H-covered GaN(000-1), reaction SiH2(g) + H* → SiH3* (insertion in a surface bond) at a surface N atom, H on three top atoms in four, 1.05 nm² cell
functional: transition-state theory on r2SCAN+rVV10
remark: not checked against measurements; a structure isn't fully relaxed
log10 of the rate of crossing the barrier in s⁻¹ (from the gas at 1 Torr, per free site, 1100 °C): 2.8

β-Si₃N₄(0001) with respective NH₂ and NH surface densities of 6.0 and 6.0 nm⁻², reaction N-SiMe(NMe2)2* + NH3 → N-SiMe(NH2)(NMe2)* + HNMe2 (co-reactant's ligand exchange; following N-H* + SiMe(NMe2)3 → N-SiMe(NMe2)2* + HNMe2; the grafted Si is bonded to one NH of the surface), 1.50 nm² cell
functional: transition-state theory on RPBE//r2SCAN+rVV10
remark: r2SCAN+rVV10 missed its lab check on barriers
log10 of the rate of crossing the barrier in s⁻¹ (from the gas at 1 Torr, per free site, 100 °C): -21.3
log10 of the rate of crossing the barrier in s⁻¹ (from the gas at 1 Torr, per free site, 200 °C): -16.5
log10 of the rate of crossing the barrier in s⁻¹ (from the gas at 1 Torr, per free site, 300 °C): -13.4
log10 of the rate of crossing the barrier in s⁻¹ (from the gas at 1 Torr, per free site, 400 °C): -11.1

clean Ge(001)-2×1, reaction Si3H8(g) → Si3H7* + H* (dissociative adsorption) at neighbouring atoms of two dimers in one row (bare Ge and bare Ge), 2.56 nm² cell
functional: transition-state theory on rev-vdW-DF2//r2SCAN+rVV10
remark: r2SCAN+rVV10 missed its lab check on barriers
log10 of the rate of crossing the barrier in s⁻¹ (from the gas at 1 Torr, per free site, 300 °C): 0.6
log10 of the rate of crossing the barrier in s⁻¹ (from the gas at 1 Torr, per free site, 400 °C): 0.5
log10 of the rate of crossing the barrier in s⁻¹ (from the gas at 1 Torr, per free site, 500 °C): 0.4
log10 of the rate constant of crossing the barrier in s⁻¹ (from the adsorbed state, 300 °C): 9.1
log10 of the rate constant of crossing the barrier in s⁻¹ (from the adsorbed state, 400 °C): 9.6
log10 of the rate constant of crossing the barrier in s⁻¹ (from the adsorbed state, 500 °C): 10.0

amorphous Al2O3 with 7.2 OH per nm², etch step *Al + *OH + HF(g) → *Al-F + H2O(g) (HF turning OH into H2O), 1.11 nm² cell
functional: transition-state theory on ωB97M-V//r2SCAN+rVV10
remark: not checked against measurements; a barrierless path may exist; one patch of a glass that a learned potential made; other bonds change too; the products lie above the transition state; the surface is metastable, as it has a lower form
log10 of the rate of crossing the barrier in s⁻¹ (from the gas at 1 Torr, per free site, 600 °C): 4.2
log10 of the rate constant of crossing the barrier in s⁻¹ (from the adsorbed state, 25 °C): 6.7
log10 of the rate constant of crossing the barrier in s⁻¹ (from the adsorbed state, 250 °C): 8.7
log10 of the rate constant of crossing the barrier in s⁻¹ (from the adsorbed state, 600 °C): 9.8

H-terminated Si(110) (one H per surface Si atom), etch step (*Si)(*SiH)Si(OH)2 + H2O(g) → (*Si)Si(OH)3 + *SiH2 (H2O breaking the Si-Si chain bond; once the site has reacted with 1 H2O), 1.25 nm² cell
functional: transition-state theory on HSE06-D3(BJ)//r2SCAN+rVV10 with a CCSD(T) cluster correction
remark: r2SCAN+rVV10 missed its lab check on barriers
log10 of the rate of crossing the barrier in s⁻¹ (from the gas at 1 Torr, per free site, 25 °C): -22.1
log10 of the rate of crossing the barrier in s⁻¹ (from the gas at 1 Torr, per free site, 250 °C): -11.8
log10 of the rate of crossing the barrier in s⁻¹ (from the gas at 1 Torr, per free site, 600 °C): -6.2
log10 of the rate constant of crossing the barrier in s⁻¹ (from the adsorbed state, 25 °C): -18.0
log10 of the rate constant of crossing the barrier in s⁻¹ (from the adsorbed state, 250 °C): -5.2
log10 of the rate constant of crossing the barrier in s⁻¹ (from the adsorbed state, 600 °C): 1.6

OH/H-terminated Si₀.₅Ge₀.₅(100) (OH on Si and H on Ge in each dimer, alternating sides of the row), etch step (*GeH)(*Si)2Si(OH) + HBr(g) → (*GeH)(*Si)2SiBr + H2O(g) (HBr replacing OH), at the Si that starts bonded to O at 1.66, Si at 2.35, Si at 2.36 and Ge at 2.47 Å, whose 1.66 Å bond breaks, 1.22 nm² cell
functional: transition-state theory on RPBE//r2SCAN+rVV10
remark: r2SCAN+rVV10 missed its lab check on barriers; one random arrangement of the alloy
log10 of the rate of crossing the barrier in s⁻¹ (from the gas at 1 Torr, per free site, 25 °C): -11.3
log10 of the rate of crossing the barrier in s⁻¹ (from the gas at 1 Torr, per free site, 250 °C): -5.4
log10 of the rate of crossing the barrier in s⁻¹ (from the gas at 1 Torr, per free site, 600 °C): -2.3

α-cristobalite SiO2(101) with 4.9 single silanols per nm², reaction O-Mg(C5H5)* + H2 → O-MgH* + CpH (co-reactant's ligand exchange; following O-H* + MgCp2 → O-Mg(C5H5)* + CpH; the grafted Mg is bonded to one O and one OH of the surface), 1.63 nm² cell
functional: transition-state theory on r2SCAN+rVV10
remark: this method missed its lab check on barriers; the products lie above the transition state
log10 of the rate of crossing the barrier in s⁻¹ (from the gas at 1 Torr, per free site, 100 °C): -11.0
log10 of the rate of crossing the barrier in s⁻¹ (from the gas at 1 Torr, per free site, 200 °C): -7.9
log10 of the rate of crossing the barrier in s⁻¹ (from the gas at 1 Torr, per free site, 300 °C): -5.9
log10 of the rate of crossing the barrier in s⁻¹ (from the gas at 1 Torr, per free site, 400 °C): -4.5

4H-SiC(0001) surface with each topmost Si atom terminated by one H atom, etch step (*C)3Si• + BCl3(g) → (*C)3SiCl + BCl2(g) (the dangling bond taking Cl from BCl3), 0.98 nm² cell
functional: transition-state theory on HSE06-D3(BJ)//r2SCAN+rVV10 with a ωB97M-V cluster correction
remark: r2SCAN+rVV10 missed its lab check on barriers; on the hexagonally stacked one of this polytype's two terraces; semilocal DFT tends to lower or remove radicals' barriers
log10 of the rate of crossing the barrier in s⁻¹ (from the gas at 1 Torr, per free site, 25 °C): -4.6
log10 of the rate of crossing the barrier in s⁻¹ (from the gas at 1 Torr, per free site, 250 °C): -1.7
log10 of the rate of crossing the barrier in s⁻¹ (from the gas at 1 Torr, per free site, 600 °C): 0.0
log10 of the rate constant of crossing the barrier in s⁻¹ (from the adsorbed state, 25 °C): 0.6
log10 of the rate constant of crossing the barrier in s⁻¹ (from the adsorbed state, 250 °C): 5.6
log10 of the rate constant of crossing the barrier in s⁻¹ (from the adsorbed state, 600 °C): 8.3